1. FeCo2Ni2 [R3m]: MEAM (force field) Voigt–Reuss–Hill shear modulus 82.94 GPa, Young's modulus (Voigt–Reuss–Hill average) 219.7 GPa, elastic stiffness c11 330.5 GPa, elastic stiffness c12 146.7 GPa, elastic stiffness c13 143.5 GPa, elastic stiffness c33 352.5 GPa
2. SnMgCs2 [Cmcm, no. 63]: DFT (r2SCAN) Voigt–Reuss–Hill shear modulus 5.20 GPa, Young's modulus (Voigt–Reuss–Hill average) 13.57 GPa, ν_VRH 0.305, polycrystalline longitudinal sound velocity 2.289 km s⁻¹, polycrystalline transverse sound velocity 1.213 km s⁻¹, elastic Debye temperature θD 111.0 K
3. SrAuP [I-4m2]: MACE-MPA-0 (machine-learned potential) Voigt–Reuss–Hill shear modulus 25.59 GPa, Young's modulus (Voigt–Reuss–Hill average) 67.09 GPa, elastic stiffness c11 95.81 GPa, elastic stiffness c12 31.65 GPa, elastic stiffness c13 43.03 GPa, elastic stiffness c33 108.1 GPa
4. ZrSr6O8 [Fm-3m, no. 225]: DFT (r2SCAN) Voigt–Reuss–Hill shear modulus 58.80 GPa, Young's modulus (Voigt–Reuss–Hill average) 145.7 GPa, elastic stiffness c11 176.6 GPa, elastic stiffness c12 51.31 GPa, elastic stiffness c44 56.37 GPa, ν_VRH 0.239
5. ordered KMgAs0.5Sb0.5 [P4mm, no. 99]: hybrid DFT (HSE06) Voigt–Reuss–Hill shear modulus 17.68 GPa, Young's modulus (Voigt–Reuss–Hill average) 43.30 GPa, elastic stiffness c11 63.39 GPa, elastic stiffness c12 7.90 GPa, elastic stiffness c13 14.48 GPa, elastic stiffness c33 38.76 GPa
6. Pb3STe2 [C2/m, no. 12]: MACE-MPA-0 (machine-learned potential) Voigt–Reuss–Hill shear modulus 21.28 GPa, Young's modulus (Voigt–Reuss–Hill average) 54.34 GPa, ν_VRH 0.277, polycrystalline longitudinal sound velocity 2.991 km s⁻¹, polycrystalline transverse sound velocity 1.662 km s⁻¹, elastic Debye temperature θD 172.4 K
7. HgSnSe2 [R3m, no. 160]: SevenNet-l3i5+D3(BJ) (machine-learned potential) Voigt–Reuss–Hill shear modulus 4.91 GPa, Young's modulus (Voigt–Reuss–Hill average) 13.87 GPa, elastic stiffness c11 35.78 GPa, elastic stiffness c12 21.36 GPa, elastic stiffness c13 19.36 GPa, elastic stiffness c33 45.96 GPa
8. Hg2CdAg3P3S12 [C2, no. 5]: PET-MAD-S 1.6 (machine-learned potential) Voigt–Reuss–Hill shear modulus 9.32 GPa, Young's modulus (Voigt–Reuss–Hill average) 25.48 GPa, largest normal-mode wavenumber at the simulation cell's Brillouin-zone center 532.5 cm^-1, enthalpy of mixing ΔH_mix from the I-4 end members AgHgPS4 and AgCdPS4 -0.153 meV atom⁻¹, ν_VRH 0.367, polycrystalline longitudinal sound velocity 3.240 km s⁻¹
9. Al2Ni2Co [I4/mmm, no. 139]: MACE-MPA-0 (machine-learned potential) Voigt–Reuss–Hill shear modulus 75.85 GPa, Young's modulus (Voigt–Reuss–Hill average) 197.3 GPa, elastic stiffness c11 218.3 GPa, elastic stiffness c12 146.1 GPa, elastic stiffness c13 135.9 GPa, elastic stiffness c33 212.8 GPa
10. ordered AtBr2.5Cl0.5 [Cm, no. 8]: PET-MAD-S 1.6+D3(BJ) (machine-learned potential) Voigt–Reuss–Hill shear modulus 5.28 GPa, Young's modulus (Voigt–Reuss–Hill average) 13.84 GPa, largest normal-mode wavenumber at the simulation cell's Brillouin-zone center 267.9 cm^-1, enthalpy of mixing ΔH_mix from the Cmc21 end members AtCl3 and AtBr3 -2.651 meV atom⁻¹, ν_VRH 0.309
11. Mn2CuS4 [Fd-3m, no. 227]: PET-OMat-S (machine-learned potential) Voigt–Reuss–Hill shear modulus 34.74 GPa, Young's modulus (Voigt–Reuss–Hill average) 93.71 GPa, elastic stiffness c11 154.4 GPa, elastic stiffness c12 77.53 GPa, elastic stiffness c44 32.48 GPa, ν_VRH 0.349
12. La4AsTe3 [R-3m, no. 166]: PET-MAD-S 1.6 (machine-learned potential) Voigt–Reuss–Hill shear modulus 29.50 GPa, Young's modulus (Voigt–Reuss–Hill average) 75.59 GPa, elastic stiffness c11 95.90 GPa, elastic stiffness c12 31.96 GPa, elastic stiffness c13 44.96 GPa, elastic stiffness c33 82.21 GPa